Computed values

[r²SCAN] Tc8CrW3Si4 in Pm-3m: bulk modulus B = 288 GPa